Calculated properties

crystal  space group  case  method  remark  result  expt.
trigonal ordered Sc0.5Al0.5N  P3m1  (11-20) facet, 8.3 Å thick film  PBEsol  -  surface energy 1.59 J/m2  -
orthorhombic ordered Hf0.5Zr0.5N  Pmma  oxygen substituting for nitrogen (next to 4 Hf and 2 Zr), 1 of 16 replaced  PBEsol  -  average DOS within approximately ±0.4 eV of the Fermi level 0.253 states/eV per atom  -
cubic ordered Ba0.75Sr0.25S  Pm-3m  magnesium substituting for strontium, 1 of 4 replaced  HSE06  -  computed widest DOS gap near the Fermi level EF 3.229 eV; computed HOMO-LUMO gap 3.229 eV  -
orthorhombic indium(II) sulfide  Pnnm  (010) facet, 21.4 Å thick film  PBEsol  -  electron work function 4.38 eV  -
Y2ScIn2N5  Immm  -  MACE-MPA-0 (machine-learned potential)  -  compression modulus 158 GPa  -
Al13Os4  P-1  neutral Al vacancy (site 2 of 7), 34-atom cell, Os-rich  PET-OMAD-S (machine-learned potential)  -  E_f 0.20 eV  -
bct Sn  I4/mmm  (110) surface, 10.0 Å film  PET-MAD-S 1.6 (machine-learned potential)  -  surface energy 0.33 J/m2  Sn (I41/amd): mean surface energy = 0.685 J/m² (at the melting point)
triclinic Hf7ZrCN7  P1  -  PBEsol  -  cell parameter a 3.145 Å; lattice parameter b 5.443 Å; c-axis length 11.27 Å  -
MoSeTe  P63mc  sheet, 2 layers  HSE06@PBE  doubtful  ionization energy 5.58 eV  -
VSnS4  P2/m  sheet, 1 layer  PBE+D3(BJ)  -  electron work function 5.94 eV  -
PdNiSi2  Pmn21  (100) surface, 5.1 Å film  PBE  -  average DOS within approximately ±0.2 eV of the Fermi level 0.385 states/eV per atom  -
trigonal HgSnSe3  P3m1  2D slab, 2-layer-thick film  PBE+D3(BJ)  -  average DOS within approximately ±0.2 eV of the Fermi level 0.434 states/eV per atom  -